{"formula": "clean cubic TaN(100) in a distorted geometry", "case": "Cl atom (bonded to Si, and to Ta of the surface; one of 3 alike) of intact adsorbed SiCl4, coverage 0.65 per nm²", "xc": "r2SCAN on r2SCAN+rVV10 geometries", "remark": "the thin slab distorts; the surface is metastable, as it has a lower form; partly dissociated, with a bond stretched by over 18%; at best metastable, as a reacted form is lower", "Bader charge of Cl (ground state) [e]": -0.68, "Bader charge of Cl (with the core hole, counting its charge) [e]": -0.05, "adsorbate's gain of Bader electrons with the core hole (which overstates the charge transfer)": 0.49, "range of the initial-state Cl 2p3/2 shifts over the like atoms (highest less lowest) [eV]": 0.42}